DFT results

monoclinic Be1 Hg2 Mg1 S6 Zn2 (Cm, No. 8) | DFT (PBEsol) | conduction-band effective mass 0.17 m₀
monoclinic Ag4 Au1 Cu1 (C2/m, No. 12) | r2SCAN meta-GGA | density of electronic states g(E) within roughly 0.2 eV on either side of the Fermi level 0.260 states/eV per atom